First-principles data

Compound	Space group	Functional	Remark	Magnetic moment [μB/atom]
rhombohedral NaFe4BiO8	R3m	PBE	not the ground state	1.0
Bi2FeAlO6	R3	B3LYP	-	0.5